r2SCAN with hybrid band edges run on amorphous BInO3 on 4H-SiC (remark: a learned potential made the glass; this method failed a lab check: barrier for electrons) finished: conduction band offset (BInO3 relative to 4H-SiC) = -1.116 eV
r2SCAN+rVV10 with HSE06 band edges run on RuAl(110)–MgF2(100) interface finished: n-type barrier height = 2.85 eV
r2SCAN with HSE06 band edges run on Nb3Pt on AlP(001) (remark: this method failed its lab check) finished: n-type barrier height = 0.59 eV, p-type barrier height = 1.67 eV
r2SCAN+rVV10 with HSE06 band edges run on Al3Sc(111)–MgO(110) interface finished: n-type barrier height = 2.24 eV
r2SCAN with HSE06 band edges run on ZnO(000-1)–PdCoO2 interface (remark: this method failed its lab check) finished: n-type barrier height = 1.79 eV, p-type barrier height = 0.71 eV
r2SCAN with HSE06 band edges run on WIr on Ge(110) (remark: this method failed its lab check) finished: n-type barrier height = 0.53 eV, p-type barrier height = 0.12 eV
r2SCAN+rVV10 with HSE06 band edges run on P4/mmm NbIr(101) on F-43m BN(110) (remark: this method failed a lab check: a barrier's change between two metals on one substrate) finished: n-type barrier height = 3.03 eV, p-type barrier height = 2.76 eV
r2SCAN with HSE06 band edges run on Si(001)–Ru2Si interface, with Pd segregated at the interface (remark: this method failed its lab check) finished: n-type barrier height = 0.79 eV, p-type barrier height = 0.33 eV